crystal  symmetry  system  functional  remark  result
gaseous SrH  -  name: strontium monohydride  binary-encounter-Bethe (BEB) theory on Hartree-Fock orbitals with an ωB97M-V threshold  not checked against measurements  k_iz (Maxwellian, T_e = 2 eV) 5.1e-15 m³/s; k_iz (Maxwellian, T_e = 3 eV) 1.6e-14 m³/s; k_iz (Maxwellian, T_e = 5 eV) 4.7e-14 m³/s; k_iz (Maxwellian, T_e = 10 eV) 1.1e-13 m³/s
ScF3(100) surface at its five-coordinated site  -  reaction Sc* + F* + CH4(g) → Sc(CH3)* + HF(g) at a top Sc atom (originally bonded to 5 F), simulation cell with a 1.62 nm² cross-section parallel to the surface  ωB97M-V//r²SCAN+rVV10  not checked against measurements; a state may be metastable  reaction energy of the ligand's uptake 2.84 eV
hexagonal KAu5  P6/mmm  DFT-r2SCAN optimised crystal structure  PBEsol + Boltzmann transport with a constant relaxation time  the same calculation in r2SCAN missed its lab check on Hall coefficients for a constant mean free path  low-field Hall coefficient R_0 for H ∥ a at T = 295 K -0.328 ×10⁻¹⁰ m³/C; ordinary part of the weak-field Hall coefficient at 295 K for H//c (R_H < 0 if electron-like) -2.98 ×10⁻¹⁰ m³/C; orientationally averaged weak-field ordinary Hall coefficient at 295 K -1.21 ×10⁻¹⁰ m³/C
low-density non-crystalline InGaZnO4 (mass density 5.53 g/cm³)  -  Zn atom (neighbours O at 1.90, 2.05, 2.24 and 2.30 Å; H at 1.66 Å; nearest metal In at 3.07 Å; 1.66 Å from the defect) at interstitial H (charge -1; as H on metal; nearest metals Zn at 1.7 Å, In at 1.9 Å, Zn at 3.0 Å, Ga at 3.3 Å and Ga at 3.5 Å)  LAK on r²SCAN geometries  such values missed their lab check; a learned potential made the glass; usually not the lowest form at this charge; the sign means little, as η is near 1  electric quadrupole interaction constant C_Q(⁶⁷Zn) -20.0 MHz; EFG asymmetry parameter η 0.98
polar orthorhombic ZrO2 (space group Pca2_1) with 3.12% of the cations replaced by Sc and 3.12% by Nb  -  all stresses relaxed to zero, one SQS model Zr30ScNbO64, homogeneous (not domain-wall) switching with polar and spacer layers swapped  PBEsol  not checked against measurements  relative energy of the reversed state (initial state = 0, dopants not redistributed) -0.2 meV per formula unit; P_s along c (ΔP/2) 54.5 μC cm⁻²
gaseous IrI2⁺  -  triplet, cation of: iridium diiodide  ωB97X-D3(BJ)  a ground state's spin is unsure  harmonic vibrational frequency of mode 1 of 3 (ascending order) 59 cm^-1; harmonic vibrational frequency of mode 2 of 3 (ascending order) 266 cm^-1; harmonic vibrational frequency of mode 3 of 3 (ascending order) 275 cm^-1
aqueous-phase association [RuO2F2(H2O)] + HF ⇌ [RuOF3(OH)(H2O)]  -  -  ωB97M-V/SMD//B3LYP-D4 with no outer waters  not checked against measurements, and ωB97M-V/SMD's mean absolute error on binding constants is 8.1 log units  log K at 25 °C -6.0; Δ_rG⦵(25 °C) 34.1 kJ/mol
loss of one H atom from adsorbed SiHOH to the surface, forming SiOH* and H*, on Si-terminated WSi2(112) in the tetragonal phase  -  -  rev-vdW-DF2  not checked against measurements  Δ_rE for separately adsorbed species -0.13 eV
gas-phase dissociative electron attachment e⁻ + GeH(OMe)3 → Ge(OMe)3 + H⁻  -  -  r²SCAN-D4//ωB97X-D3(BJ)  not checked against measurements  thermodynamic threshold energy at 0 K 2.59 eV
cubic PtAl  P2_13  freestanding 0.73-nm-thick (100)-oriented thin film, 6 atomic layers, both surfaces Al/Pt-terminated and cut 0.92 Å above the next Al/Pt plane, T = 300 K, transport along the lower-conductivity in-plane <100> direction  PBEsol + non-self-consistent spin-orbit coupling on rescaled r²SCAN geometries  not checked against measurements  width-normalized ballistic conductance at ΔE_F = -0.2 eV 3.90 G₀/nm; width-normalized ballistic conductance at ΔE_F = -0.1 eV 3.89 G₀/nm; width-normalized ballistic conductance at ΔE_F = +0.1 eV 4.63 G₀/nm; width-normalized ballistic conductance at ΔE_F = +0.2 eV 4.63 G₀/nm
wurtzite GaN doped with 16.7% Sc on the cation sites, with the dopants aligned in continuous columns along the c axis  -  Ga40Sc8N48 supercell, zero stress, monodomain  r²SCAN+rVV10  not checked against measurements  piezoelectric coefficient e33 1.21 C/m2; piezoelectric coefficient e31 -0.49 C/m2; piezoelectric coefficient e15 -0.30 C/m2; effective piezoelectric stress coefficient e31,f of a clamped film -0.92 C/m2
CHCCHCCH(ads) → CHCCH(ads) + CHC(ads) on Mo(110)  -  -  harmonic transition-state theory on optB88-vdW//rev-vdW-DF2  the same calculation in rev-vdW-DF2 missed its lab check on barriers; the barrier may be too low, as DFT didn't follow the whole path  log10 of the forward rate constant in s⁻¹ at 200 °C 1.8; log10 of the forward rate constant in s⁻¹ at 300 °C 3.7; log10 of the forward rate constant in s⁻¹ at 400 °C 5.1; log10 of the reverse rate constant in s⁻¹ at 300 °C, per site at unit coverages 0.5
amorphous Ga-Zn oxide (Ga:Zn = 5:1)  -  Ga atom (neighbours O at 1.81, 1.82, 1.87 and 1.89 Å; nearest metal Ga at 3.02 Å; 5.18 Å from the defect) at an O vacancy holding one H (charge 0; as H on metal; the missing O was bonded to 3 Ga; nearest metals Ga at 1.8 Å, Ga at 1.9 Å, Ga at 2.8 Å, Ga at 2.9 Å and Zn at 3.4 Å)  LAK on r²SCAN geometries  not checked against measurements; a learned potential made the glass; the structure isn't a minimum in HSE06; the isotropic part lacks core polarization; this form is never the stable one in HSE06  isotropic average Tr(A)/3 of the ⁶⁹Ga hyperfine tensor 39.5 MHz; principal hyperfine parameter A_ii(⁶⁹Ga), smallest by absolute value 36.6 MHz; intermediate-magnitude principal value of the ⁶⁹Ga hyperfine tensor 37.1 MHz; ⁶⁹Ga hyperfine coupling A_zz (largest-magnitude principal value) 45.0 MHz
Br–Si(100)(2×1) with one Si–Br bond per dimer atom  -  band of the Si-Br stretch of Br bonded to Si (mixed with the motion of the slab's own bonds; 8 modes per cell), cell covering 1.2 square nanometres  r²SCAN+rVV10  less sure, as it couples to atoms that were held  harmonic vibrational frequency (intensity-weighted average) 473 cm^-1
aqueous reaction Si(OH)3-NHSiH3 + F⁻ (Si–N cleavage, SiN_x cluster model)  -  associative attack at 1 molar etchant, with 3 more water molecules included explicitly  ωB97M-V/SMD//B3LYP-D4  this method missed its lab check; ωB97M-V's Si-N barriers are far below those from measured etch rates  gas-phase electronic energy term in the Gibbs free energy barrier ΔG‡ at 25 °C -80.2 kJ/mol; solvation contribution to the Gibbs free energy of activation (implicit solvent, 25 °C) 67.2 kJ/mol; zero-point energy contribution to the Gibbs free energy of activation at 25 °C 11.1 kJ/mol; thermal enthalpy term ΔH‡_therm of the Gibbs energy of activation at 25 °C -9.2 kJ/mol; entropy correction (-TΔS) to the Gibbs activation energy at 25 °C 75.8 kJ/mol
pair of bare Co(0001) and, as its reference, amorphous SiO2 with 4.1 OH/nm²  -  initial uptake of HfCl4 after the inhibitor 3-hexyne (100 Pa; a layer with a one-molecule gap in each cell wherever it stays), 10 Pa precursor partial pressure  transition-state theory on rev-vdW-DF2//r²SCAN+rVV10 (no better than guessing on published processes)  this method missed its lab check on sticking probabilities; first steps on ideal surfaces, not a film's selectivity; one patch of a glass that a learned potential made; the limits are for a further step that takes 1 s or no time; the slab has a lower form; this approach missed its lab check on selectivity; uptake on Co(0001) is rough  lower limit of log_10[R_uptake(Co(0001))/R_uptake(SiO2)] at 150 °C -10.3; lower limit of log_10[R_uptake(Co(0001))/R_uptake(SiO2)] at 250 °C -11.1; lower limit of log_10[R_uptake(Co(0001))/R_uptake(SiO2)] at 350 °C -11.3; maximum log10 ratio of uptake rates, Co(0001) over SiO2, at 150 °C (upper bound) -0.6; maximum log10 ratio of uptake rates, Co(0001) over SiO2, at 250 °C (upper bound) -0.6; maximum log10 ratio of uptake rates, Co(0001) over SiO2, at 350 °C (upper bound) -0.3
Ag_1 on Ti(0001)  -  -  transition-state theory on r²SCAN+rVV10 with PBEsol's prefactor  this method missed its lab check on barriers; only a scale, as the barrier is under 3 kT  hop frequency per pathway in the easiest direction at 25 °C 3.5e+11 s⁻¹; hop frequency per pathway in the easiest direction at 100 °C 4.7e+11 s⁻¹; hop frequency per pathway in the easiest direction at 250 °C 6.8e+11 s⁻¹; hop frequency per pathway in the easiest direction at 400 °C 8.3e+11 s⁻¹
model 2 of the SiO2/Si(001) interface  -  O atom (bonded to 2 Si at 1.61 to 1.64 Å with an angle of 148°; 2.6 Å from the defect's centre; 0.4 Å into the amorphous SiO2 from the interface) at interstitial H (charge +1; 0.2 Å into the Si from the interface) in a stack  HSE06  one small model of the interface; includes a wider rearrangement of the stack; atoms move off their sites  O IAO charge (ground state) -0.88 e
Co(0001) (clean surface)  -  ordered monolayer of the amine C6H7N (R-NH2 → RNH2*, R = phenyl), packing density 3.17 molecules/nm², 1 per supercell  rev-vdW-DF2  this kind of calculation missed its lab check  monolayer height, measured from the uncoated surface's highest atom to the molecules' highest atom with H omitted 4.9 angstrom
baddeleyite (zirconium(IV) oxide)  -  Cl–H complex (Cl_O–H_i), charge 0, on the O site with 3 Zr at 2.05 to 2.16 Å, atom: Zr with 6 O at 2.05 to 2.35 Å, 1 H at 2.14 Å and 1 Cl at 2.77 Å, 2.1 Å from the defect  r2SCAN  -  ground-state partial charge on zirconium from Bader analysis 2.61 e; Δq_Bader(Zr) relative to the pristine bulk -0.05 e
bare Au(111)  -  ordered monolayer of the phosphonic acid C12H27O3P (R-PO(OH)2 → RPO3H* + ½ H2, R = dodecyl), 3.92 molecules per nm², 2 per cell  r²SCAN+rVV10 on rev-vdW-DF2 geometries  this kind of calculation missed its lab check; such changes were mostly too negative; without the herringbone reconstruction  ΔΦ -0.97 eV
Si:HfO2, tetragonal P42/nmc, 12.5% cation-site substitution, dopants ordered into adjacent cation planes in turn perpendicular to the polar-phase b axis  -  relaxed lattice, Hf28Si4O64 simulation cell  LDA  not checked against measurements  minimum pseudocubic lattice parameter 4.922 angstrom; second-longest pseudocubic lattice parameter 5.024 angstrom; longest cell edge in the pseudocubic setting 5.030 angstrom
formation of RhCl2* and SiCl4* from RhCl3* and SiCl3* on the Si-terminated (011) facet of MnP-type RhSi (b < a < c setting)  -  -  rev-vdW-DF2  further bonds break past the saddle  transition-state Rh–Cl bond length for the bond being broken 3.17 angstrom; forming Cl-Si bond distance at the TS 2.42 angstrom; transition-state imaginary-mode wavenumber with immobile slab atoms, sign dropped 144 cm^-1; net adsorbate charge at the transition state from Bader analysis -1.87 e; zero-point energy correction to the forward activation energy -0.02 eV
WOCl* → WO* + Cl* on W(110)  -  -  optB88-vdW//rev-vdW-DF2  this method puts whole depositions too far uphill  Δ_rE for separately adsorbed species 0.61 eV
polar orthorhombic (Pca21) HfO2 with Mg on 3.12% of the cation sites and compensating vacancies on 1.56% of the O sites  -  (001) film at 0% biaxial strain, one quasi-random Hf31MgO63 cell, uniform polarization reversal with oxygen crossing the cation planes, through Pbcm  r2SCAN  the same calculation in r2SCAN+rVV10 missed its lab check; real films switch at far lower fields  forward intrinsic coercive field (maximum-slope estimate from the switching path) 18.2 MV/cm; E_c,int from the path's maximum slope, backward direction 18.2 MV/cm
amorphous indium zinc oxide with an atomic In:Zn ratio of 1:3  -  hydroxyl's O at interstitial H (charge +1)  LAK with a full core hole on r²SCAN geometries  such values missed their lab check; a learned potential made the glass; some sites include a lasting rearrangement of the glass  defect-induced shift of the O K-edge XANES centroid for the same atom (mean of 15 sites) 0.93 eV; lowest value over 15 sites of the oxygen K-edge X-ray absorption centroid shift, referenced to the same atom without the defect 0.43 eV; shift in the center of gravity of the O K-edge absorption spectrum relative to the same atom in the defect-free structure, highest value among 15 sites 1.36 eV; 1σ scatter of the O K-edge XAS center-of-gravity shift over 15 sites 0.27 eV; shift of the intensity-weighted mean energy of the oxygen K-edge absorption from the same atom's defect-free value, averaged across the 3 sites where the absorber is bound to 1 In and 2 Zn 0.74 eV; shift of the centroid of the O K-edge absorption (relative to the same atom without the defect, mean over the 9 sites where it's bonded to 3 Zn) 0.97 eV
hydroxylated α-Al2O3(0001), with 15.3 bridging OH per nm²  -  band of the O-H stretch of hydrogen-bonded OH bonded to two Al and Hf (one mode per cell) at the reacting site after the step O-H* + Hf(OMe)4 → O-Hf(OMe)3* + MeOH, 1.4 nm² cell  r²SCAN+rVV10  the product may have lower forms  mean length of the bonds involved in the stretch 0.973 angstrom; longitudinal Cartesian force constant between the bonded atoms 43.9 eV/Å²; H-bond length d(H···O) 2.00 angstrom
rutile TiO2  P42/mnm  P on Ti's site  HSE06  this method missed its lab check on levels  ZPL energy for hole capture by the 0 charge state 2.98 eV; relaxation energy for hole capture in charge state 0 0.96 eV; average phonon energy for hole capture in charge state 0 77 meV; lower limit on the Huang–Rhys factor for hole capture by a center of charge 0 12.4; classical energy barrier for hole capture by multiphonon emission at charge 0 1.07 eV; luminescence peak if a centre of charge 0 captures a hole radiatively 2.02 eV
gas-phase dissociation NHBr2⁻ (in loosely held pieces) → NHBr⁻ (as loosely held pieces) + Br  -  -  ωB97M-V//ωB97X-D3(BJ)  not checked against measurements  E_diss at 0 K 2.23 eV
gas-phase reaction MnCp(CO)2(PEt3) → MnCp(CO)2 + PEt3  -  -  a collision-limit estimate on ωB97M-V//PBE0-D3(BJ)  not checked against measurements; unsure, as CCSD(T) disagrees; a ground state's spin is unsure  log10(k∞,max/s⁻¹) at 200 °C 0.0; log10(k∞,max/s⁻¹) at 300 °C 3.8; log10(k∞,max/s⁻¹) at 400 °C 6.5
dissociation step SiBr3N(CH3)2(a) → N(CH3)2(a) + SiBr3(a) on the Si-terminated (10-11) slab of hexagonal MoSi2  -  -  RPBE//rev-vdW-DF2  a lower path, on which other bonds change too, may exist  transition-state energy referenced to the vapor-phase reactant 2.02 eV
distorted, bare (100) slab of cubic TaN  -  F atom (bonded to Ta of the surface; one of 2 alike) of reacted CF4 (split into CF2 (on Ta) and 2 × F (on Ta)), θ = 0.65 nm⁻²  r²SCAN ΔSCF on r²SCAN+rVV10 geometries  its lab check passed, but had no case like this; the thin slab distorts; the surface is metastable, as it has a lower form; the slab is probably too thin, so it may be 0.4 eV off; other products may be lower  F 1s binding energy (referenced to the Fermi level, calibrated to one measured line) 684.29 eV